Calculated properties

| Crystal | Symmetry | System | Functional | Remark | Result |
|---|---|---|---|---|---|
| TaWS2Se2 | P3m1 | - | DFT-LDA | - | cell volume per atom 18.9 Å3/atom |
| Rb2Sn2H5Br | P4/mmm | in the unit cell of Rb2Pb2H5Br | DFT (PBE) | doubtful | N(E) within ~0.2 eV of E_F 0.057 states/eV per atom |
| VSn3S7Se | P3m1 | - | PBE+D3(BJ) | - | magnetic moment per atom 0.09 μ_B/atom |
| WS3 | P4/ncc | - | HSE06@PBE | - | computed bandgap energy 1.33 eV |